Crystal  Symmetry  Functional  Magnetic anisotropy energy density [MJ/m³]  Magneto-crystalline anisotropy energy E_MCA [meV per magnetic atom]
monoclinic Li4 Mn1 O6 Pt1  C2  r2SCAN+SOC  0.019  0.013